Crystal & Symmetry & Case & Functional & Remark & Result \\
\hline
OsSi & No. 221 & geometry optimized at the r²SCAN level & LAK + Boltzmann transport with a constant mean free path & the same calculation in r2SCAN missed its lab check; the mean Hall coefficient's sign depends on the scattering that is assumed & ordinary Hall coefficient R0 in the weak-field limit at 295 K (negative for electron-like carriers) -1.17 ×10⁻¹⁰ m³/C \\
Cu2YGe2 & No. 139 & geometry optimized at the r²SCAN level & r2SCAN + Boltzmann transport with a constant mean free path & this method missed its lab check & ordinary RH (B ∥ a, B → 0, 295 K) 4.39 ×10⁻¹⁰ m³/C; ordinary Hall resistivity per unit field ρH/B at 295 K for weak B along c (negative for electron-like conduction) 1.60 ×10⁻¹⁰ m³/C; direction-averaged ordinary low-field Hall coefficient RH at 295 K (negative for electrons) 3.46 ×10⁻¹⁰ m³/C \\
Sr2LiGe3 & No. 69 & structure optimized with r2SCAN, axes chosen so that c > b > a & PBEsol + Boltzmann transport with a constant mean free path & the same calculation in r2SCAN missed its lab check; the mean Hall coefficient's sign depends on the scattering that is assumed; so anisotropic that a polycrystal's value can lie far from the mean & ordinary RH (B ∥ a, B → 0, 295 K) -17.6 ×10⁻¹⁰ m³/C; ordinary Hall effect (OHE) coefficient in a weak b-axis magnetic field at 295 K (negative for electrons) -39.7 ×10⁻¹⁰ m³/C; ordinary Hall resistivity per unit field ρH/B at 295 K for weak B along c (negative for electron-like conduction) 4.71 ×10⁻¹⁰ m³/C; direction-averaged ordinary low-field Hall coefficient RH at 295 K (negative for electrons) -17.5 ×10⁻¹⁰ m³/C \\
Al2Ta3C & No. 213 & geometry optimized at the r²SCAN level & r2SCAN with spin–orbit coupling + Boltzmann transport with a constant relaxation time & the same calculation in r2SCAN missed its lab check on Hall coefficients for a constant mean free path & ordinary Hall coefficient R0 in the weak-field limit at 295 K (negative for electron-like carriers) -6.58 ×10⁻¹⁰ m³/C \\
Hg2AsF6 & No. 12 & structure optimized with r2SCAN, axes chosen so that b > c > a & LAK + Boltzmann transport with a constant mean free path & the same calculation in r2SCAN missed its lab check; without dispersion, so weakly bound layers or chains may lie too far apart; so anisotropic that a polycrystal's value can lie far from the mean; numerically unsure, as it hardly conducts in one direction & direction-averaged ordinary low-field Hall coefficient RH at 295 K (negative for electrons) 27.3 ×10⁻¹⁰ m³/C \\
Zn17Y2 & No. 166 & geometry optimized at the r²SCAN level & LAK + Boltzmann transport with a constant mean free path & the same calculation in r2SCAN missed its lab check; the mean Hall coefficient's sign depends on the scattering that is assumed; may not be converged & ordinary RH (B ∥ a, B → 0, 295 K) 0.676 ×10⁻¹⁰ m³/C; ordinary Hall resistivity per unit field ρH/B at 295 K for weak B along c (negative for electron-like conduction) 2.18 ×10⁻¹⁰ m³/C; direction-averaged ordinary low-field Hall coefficient RH at 295 K (negative for electrons) 1.18 ×10⁻¹⁰ m³/C \\
PdTeI & No. 131 & geometry optimized at the r²SCAN level & r2SCAN with spin–orbit coupling + Boltzmann transport with a constant mean free path & the same calculation in r2SCAN missed its lab check; without dispersion, so weakly bound layers or chains may lie too far apart; so anisotropic that a polycrystal's value can lie far from the mean; numerically unsure, as it hardly conducts in one direction & ordinary RH (B ∥ a, B → 0, 295 K) -4.77 ×10⁻¹⁰ m³/C; ordinary Hall resistivity per unit field ρH/B at 295 K for weak B along c (negative for electron-like conduction) -197 ×10⁻¹⁰ m³/C; direction-averaged ordinary low-field Hall coefficient RH at 295 K (negative for electrons) -69.0 ×10⁻¹⁰ m³/C \\
Co2NiS4 & No. 227 & geometry optimized at the r²SCAN level & LAK + Boltzmann transport with a constant mean free path & the same calculation in r2SCAN missed its lab check & ordinary Hall coefficient R0 in the weak-field limit at 295 K (negative for electron-like carriers) -4.63 ×10⁻¹⁰ m³/C \\
Nb5Ba2O9 & No. 123 & geometry optimized at the r²SCAN level & LAK + Boltzmann transport with a constant mean free path & the same calculation in r2SCAN missed its lab check; so anisotropic that a polycrystal's value can lie far from the mean & ordinary RH (B ∥ a, B → 0, 295 K) -3.06 ×10⁻¹⁰ m³/C; ordinary Hall resistivity per unit field ρH/B at 295 K for weak B along c (negative for electron-like conduction) -4.30 ×10⁻¹⁰ m³/C; direction-averaged ordinary low-field Hall coefficient RH at 295 K (negative for electrons) -3.48 ×10⁻¹⁰ m³/C \\
skutterudite RhP3 & - & geometry optimized at the r²SCAN level & LAK + Boltzmann transport with a constant mean free path & the same calculation in r2SCAN missed its lab check; its Fermi surface is small, so slight doping could change this greatly; the mean Hall coefficient's sign depends on the scattering that is assumed & ordinary Hall coefficient R0 in the weak-field limit at 295 K (negative for electron-like carriers) -44.0 ×10⁻¹⁰ m³/C \\
RbAu4In2 & I4/mcm & r2SCAN structure & r2SCAN + Boltzmann transport with a constant relaxation time & this method missed its lab check on Hall coefficients for a constant mean free path; the mean Hall coefficient's sign depends on the scattering that is assumed; so anisotropic that a polycrystal's value can lie far from the mean & ordinary RH (B ∥ a, B → 0, 295 K) -3.26 ×10⁻¹⁰ m³/C; ordinary Hall resistivity per unit field ρH/B at 295 K for weak B along c (negative for electron-like conduction) 8.67 ×10⁻¹⁰ m³/C; direction-averaged ordinary low-field Hall coefficient RH at 295 K (negative for electrons) 0.716 ×10⁻¹⁰ m³/C \\
Td-IrNbTe4 & - & structure optimized with r2SCAN, axes chosen so that c > b > a & LAK + Boltzmann transport with a constant mean free path & the same calculation in r2SCAN missed its lab check; without dispersion, so weakly bound layers or chains may lie too far apart; its Fermi surface is small, so slight doping could change this greatly; so anisotropic that a polycrystal's value can lie far from the mean & ordinary RH (B ∥ a, B → 0, 295 K) 375 ×10⁻¹⁰ m³/C; ordinary Hall effect (OHE) coefficient in a weak b-axis magnetic field at 295 K (negative for electrons) 134 ×10⁻¹⁰ m³/C; ordinary Hall resistivity per unit field ρH/B at 295 K for weak B along c (negative for electron-like conduction) -302 ×10⁻¹⁰ m³/C; direction-averaged ordinary low-field Hall coefficient RH at 295 K (negative for electrons) 68.7 ×10⁻¹⁰ m³/C \\
RhSe2 & No. 62 & relaxed using the r2SCAN functional, b the shortest axis and a the longest & PBEsol + Boltzmann transport with a constant relaxation time & the same calculation in r2SCAN missed its lab check on Hall coefficients for a constant mean free path; it has a gap, or nearly one, in some functional, so may be no metal & ordinary RH (B ∥ a, B → 0, 295 K) -14.7 ×10⁻¹⁰ m³/C; ordinary Hall effect (OHE) coefficient in a weak b-axis magnetic field at 295 K (negative for electrons) -45.0 ×10⁻¹⁰ m³/C; ordinary Hall resistivity per unit field ρH/B at 295 K for weak B along c (negative for electron-like conduction) -27.9 ×10⁻¹⁰ m³/C; direction-averaged ordinary low-field Hall coefficient RH at 295 K (negative for electrons) -29.2 ×10⁻¹⁰ m³/C \\
Mo2CoB2 & Immm & r2SCAN structure, axes a < b < c & HSE06 + Boltzmann transport with a constant mean free path & the same calculation in r2SCAN missed its lab check & ordinary RH (B ∥ a, B → 0, 295 K) 0.988 ×10⁻¹⁰ m³/C; ordinary Hall effect (OHE) coefficient in a weak b-axis magnetic field at 295 K (negative for electrons) 0.989 ×10⁻¹⁰ m³/C; ordinary Hall resistivity per unit field ρH/B at 295 K for weak B along c (negative for electron-like conduction) 2.49 ×10⁻¹⁰ m³/C; direction-averaged ordinary low-field Hall coefficient RH at 295 K (negative for electrons) 1.49 ×10⁻¹⁰ m³/C \\
LuAg4 & I4/m & r2SCAN structure & PBEsol + Boltzmann transport with a constant relaxation time & the same calculation in r2SCAN missed its lab check on Hall coefficients for a constant mean free path; a component's sign depends on the scattering that is assumed & ordinary RH (B ∥ a, B → 0, 295 K) 0.610 ×10⁻¹⁰ m³/C; ordinary Hall resistivity per unit field ρH/B at 295 K for weak B along c (negative for electron-like conduction) -1.12 ×10⁻¹⁰ m³/C; direction-averaged ordinary low-field Hall coefficient RH at 295 K (negative for electrons) 0.034 ×10⁻¹⁰ m³/C \\
GaNb4S8 & F-43m & r2SCAN structure & HSE06 + Boltzmann transport with a constant mean free path & the same calculation in r2SCAN missed its lab check & ordinary Hall coefficient R0 in the weak-field limit at 295 K (negative for electron-like carriers) -9.41 ×10⁻¹⁰ m³/C \\